According to RPBE//rev-vdW-DF2, Mo(PhEt)2 adsorbed on Mo(321) (PhEt: ethylbenzene) (remark: the same calculation in rev-vdW-DF2 missed its lab check on binding energies) has a harmonic free energy of adsorption at 10 Pa (200 °C) of -1.63 eV, a harmonic free energy of adsorption at 10 Pa (300 °C) of -1.34 eV and a harmonic free energy of adsorption at 10 Pa (400 °C) of -1.06 eV.
At the r2SCAN+rVV10 level, the reaction [C2H3O2]* + Ru(chd)(CO)3 → [C2H3O2]Ru(chd)(CO)2* + CO (Ru(chd)(CO)3 = tricarbonyl(1,3-cyclohexadiene)ruthenium) at a full inhibitor layer of acetic acid (bound by AcOH + OH* → C2H3O2* + H2O; 3.4 per nm²) on a-SiO2 with an OH site density of 4.1 sites/nm² (simulation cell cross-section 1.45 nm²) (remark: not checked against measurements; one patch of a glass that a learned potential made; the slab has a lower form) shows a reaction energy (from the separated reactants to the adsorbed products) of 0.58 eV and a reaction energy (from the separated reactants to the separated products) of 0.91 eV.